When substitutional W on the Ru site in amorphous Ru₃₇Ta₃₇N₂₆ (mean over sites) is calculated with PBEsol on r²SCAN geometries (remark: not checked against measurements; a learned potential made the glass; only 2 sites gave a value; sites were chosen for an easy hop of the host's atom), the E_bind to an adjacent Ru vacancy (> 0 for attraction) is 0.12 eV, the vacancy exchange barrier with a neighboring Ru vacancy is 0.99 eV and the vacancy-hop activation energy relative to Ru self-diffusion (migration barrier difference minus binding energy) is -0.52 eV.
We ran PBEsol on r²SCAN geometries on substitutional Nb on the Ru site in amorphous Ru₅₀Ta₅₀ (mean over sites) (remark: not checked against measurements; a learned potential made the glass; only 2 sites gave a value; sites were chosen for an easy hop of the host's atom) and found that its E_bind to an adjacent Ru vacancy (> 0 for attraction) is 0.16 eV and its vacancy exchange barrier with a neighboring Ru vacancy is 0.31 eV.